Simulation summary

monoclinic Sc-Pt-Al compound Sc6Pt5Al (space group No. 10)
functional: r2SCAN
Sc–Pt nearest-neighbor distance: 2.67 Å
Sc–Al nearest-neighbor distance: 2.89 Å

tetragonal V-Ni-Rh compound VNiRh2 (space group No. 123)
functional: r2SCAN
worst-axis ρ0λ: 15.1 ×10⁻¹⁶ Ω m²
current spin polarization: -38 %

monoclinic magnesium manganese oxide MgMnO2 (space group No. 11)
functional: r2SCAN+U
net spin moment: 0.0 μB/atom

monoclinic C13H13NOS (space group No. 7)
functional: r2SCAN+rVV10
electron density-of-states effective mass: 2.8 m₀
Nc at 300 K: 1.2e+20 cm⁻³
ΔE to next CB: 0.06 eV
valence-band hole effective mass: 8.2 m₀
density-of-states mass md* for holes: 7.3 m₀
VB effective density of states at 300 K: 5e+20 cm⁻³